First-principles data

half-Heusler TiIrAs (F-43m), (110) surface, 4.2 Å film by r²SCAN+SOC (remark: doubtful: the gap is so narrow that the bands may be crossed or inverted) → calculated smallest direct gap 0.204 eV